{"formula": "Ge3Sb4O12", "sg": "I-43d, cubic", "case": "(100) slab, terminated by a half layer of Ge, with 2 O beneath, from the bulk band edges", "xc": "r2SCAN meta-GGA", "ionisation energy [eV]": 6.65}
{"formula": "yttrium silver tin selenide (YAgSn2Se4)", "sg": "P2/m, monoclinic", "case": "(001) slab, terminated by a half layer of Sn, with 2 Se beneath, from the bulk band edges", "xc": "HSE06 hybrid DFT", "ionisation energy [eV]": 3.99}
{"formula": "dysprosium aluminate", "sg": "Pnma, orthorhombic", "case": "(001) slab, terminated by 2 O, with O beneath, from the bulk band edges", "xc": "HSE06 hybrid DFT", "remark": "4f levels left out", "ionisation energy [eV]": 7.60}
{"formula": "Cd4ZnSe5", "sg": "R3m", "case": "(01-120) surface, ending in Cd4ZnSe5 over Cd4ZnSe5, from the bulk band edges", "xc": "HSE06 hybrid DFT", "ionisation energy [eV]": 6.25}
{"formula": "4H-zinc sulphide", "case": "(10-10) slab, ZnS-terminated, with Zn2S2 beneath, from the bulk band edges", "xc": "r2SCAN meta-GGA", "ionisation energy [eV]": 6.35, "experiment": "ZnS (phase not stated): ionisation energy = 7.5 eV (photothreshold)"}
{"formula": "Ag2SbBS4", "sg": "Pmn21", "case": "(110) surface, ending in Sb over S, from the bulk band edges", "xc": "r2SCAN meta-GGA", "ionisation energy [eV]": 5.27}
{"formula": "silver tantalum telluride (Ag3TaTe4)", "sg": "P-43m, cubic", "case": "(111) slab, terminated by 3 Ag, with 4 Te beneath, from the bulk band edges", "xc": "r2SCAN+rVV10", "ionisation energy [eV]": 5.84}
{"formula": "Ca2Ta2O7", "sg": "Cmc21", "case": "(010) surface, ending in CaO over O, from the bulk band edges", "xc": "HSE06 hybrid DFT", "ionisation energy [eV]": 7.60}
{"formula": "PdLaSbO6", "sg": "P-31c, trigonal", "case": "(10-10) slab, terminated by a half layer of La2O4, with PdSb beneath, from the bulk band edges", "xc": "HSE06 hybrid DFT", "ionisation energy [eV]": 7.06}
{"formula": "Ba6Si2O", "sg": "P21/c", "case": "(10-1) surface, ending in Ba over Ba and Ba, from the bulk band edges", "xc": "r2SCAN meta-GGA", "ionisation energy [eV]": 2.04}
{"formula": "ordered Mg0.25Hg0.75Te", "sg": "P-43m, cubic", "case": "(210) slab, terminated by a half layer of Hg, with a half layer of Te, Mg (out of MgHg) and 2 Te beneath, from the bulk band edges", "xc": "HSE06 hybrid DFT", "ionisation energy [eV]": 5.32}
{"formula": "CsYP2O7", "sg": "P21/c", "case": "(110) surface, ending in O over CsO and Cs, from the bulk band edges", "xc": "r2SCAN meta-GGA", "ionisation energy [eV]": 6.62}
{"formula": "CdMgSeS", "sg": "R3m, rhombohedral", "case": "(10-14) slab, Cd-terminated, with Se beneath, from the bulk band edges", "xc": "r2SCAN+rVV10", "ionisation energy [eV]": 5.57}
{"formula": "disodium cyanamide", "sg": "C2/m, monoclinic", "case": "(010) slab, Na2CN2-terminated, with Na2CN2 beneath, from the bulk band edges", "xc": "r2SCAN meta-GGA", "ionisation energy [eV]": 4.55}
{"formula": "gadolinium zirconium oxide (Gd2ZrO5)", "sg": "Cmcm, orthorhombic", "case": "(100) slab, Gd2ZrO5-terminated, with Gd2ZrO5 beneath, from the bulk band edges", "xc": "HSE06 hybrid DFT", "ionisation energy [eV]": 6.32}
{"formula": "zinc indium tin phosphide (ZnIn2SnP4)", "sg": "I-42m, tetragonal", "case": "(101) slab, terminated by a half layer of Zn, with P beneath, from the bulk band edges", "xc": "HSE06 hybrid DFT", "ionisation energy [eV]": 5.53}
{"formula": "CoGeS", "sg": "P21/c, monoclinic", "case": "(100) slab, S-terminated, with Co beneath, from the bulk band edges", "xc": "HSE06 hybrid DFT", "ionisation energy [eV]": 5.37}
{"formula": "barium palladium telluride (BaPdTe)", "sg": "P63/mmc, hexagonal", "case": "(10-11) slab, terminated by a half layer of Ba, with Pd beneath, from the bulk band edges", "xc": "r2SCAN+rVV10", "ionisation energy [eV]": 2.30}
{"formula": "orthorhombic perovskite calcium titanate", "case": "(001) slab, terminated by 2 O, with O beneath, from the bulk band edges", "xc": "HSE06 hybrid DFT", "ionisation energy [eV]": 7.22}
{"formula": "strontium silver fluoride (Sr4AgF10)", "sg": "R-3m, rhombohedral", "case": "(01-18) slab, F-terminated, with Sr beneath, from the bulk band edges", "xc": "HSE06 hybrid DFT", "ionisation energy [eV]": 7.14}
{"formula": "ordered MoSe0.5S1.5", "sg": "P-6m2, hexagonal", "case": "(0001) slab, S-terminated, with Mo, S, S, Mo, S and Se beneath, from the bulk band edges", "xc": "r2SCAN+rVV10", "ionisation energy [eV]": 5.44}
{"formula": "orthorhombic yttrium orthoferrite", "sg": "Pnma, orthorhombic", "case": "(001) slab, terminated by 2 O, with O beneath, from the bulk band edges", "xc": "r2SCAN+U", "ionisation energy [eV]": 5.90}
{"formula": "AlAgTeS", "sg": "I212121, orthorhombic", "case": "(011) slab, Ag-terminated, with Te beneath, from the bulk band edges", "xc": "HSE06 hybrid DFT", "ionisation energy [eV]": 5.73}
{"formula": "PbSb2Te4", "sg": "R-3m", "case": "(0001) surface, ending in Te over Sb, from the bulk band edges", "xc": "HSE06 hybrid DFT", "ionisation energy [eV]": 4.89}
{"formula": "CdSiAsP", "sg": "I212121, orthorhombic", "case": "(110) slab, P-terminated, with CdSi beneath, from the bulk band edges", "xc": "HSE06 hybrid DFT", "ionisation energy [eV]": 5.56}
{"formula": "cadmium beryllium sulfide (CdBeS2)", "sg": "Pmc21, orthorhombic", "case": "(010) slab, Cd-terminated, with S beneath, from the bulk band edges", "xc": "r2SCAN meta-GGA", "ionisation energy [eV]": 5.95}
{"formula": "SrAsF7", "sg": "P-1, triclinic", "case": "(001) slab, F-terminated, with F beneath, from the bulk band edges", "xc": "r2SCAN meta-GGA", "ionisation energy [eV]": 9.65}
{"formula": "gallium(III) sulfide", "sg": "R-3m, rhombohedral", "case": "(0001) slab, S-terminated, with Ga beneath, from the bulk band edges", "xc": "HSE06 hybrid DFT", "ionisation energy [eV]": 7.07}
{"formula": "MnNiP2O7", "sg": "C2, monoclinic", "case": "(20-1) slab, O-terminated, with O, a half layer of NiMnP2O2 and O beneath, from the bulk band edges", "xc": "r2SCAN+U", "ionisation energy [eV]": 7.51}
{"formula": "LaIrO3", "sg": "Pnma", "case": "(010) surface, ending in half a plane of Ir over O, from the bulk band edges", "xc": "r2SCAN meta-GGA", "ionisation energy [eV]": 5.37}
{"formula": "barium metaphosphate", "sg": "P21/c, monoclinic", "case": "(001) slab, O-terminated, with P beneath, from the bulk band edges", "xc": "HSE06 hybrid DFT", "ionisation energy [eV]": 9.74}
{"formula": "barium tritelluride", "sg": "P-421m, tetragonal", "case": "(201) slab, terminated by a half layer of Ba, with 3 Te beneath, from the bulk band edges", "xc": "HSE06 hybrid DFT", "ionisation energy [eV]": 4.88}